| crystal | system | method | remark | CBM depth below vacuum [eV] |
|---|---|---|---|---|
| Bi₂Se₃ | free-standing 2D crystal | HSE06 | - | 5.00 |
| Bi₂Ge₂S₅ | free-standing 2D crystal | HSE06 | - | 4.96 |
| ZrSnS4 | sheet, +1% biaxial strain in its plane | LDA | - | 6.60 |
| Bi₂GeTe₄ | free-standing 2D crystal | PBEsol | - | 4.23 |
| BiGeSbTe₄ | free-standing 2D crystal | HSE06 | doubtful | 4.19 |
| S₄SnTi | free-standing 2D crystal, on the lattice of ZrSnS4 | PBE | - | 6.31 |
| Hf₂S₂Se₄Zr | free-standing 2D crystal | r²SCAN | - | 5.09 |
| BiSbSe₃ | free-standing 2D crystal | HSEsol | - | 4.96 |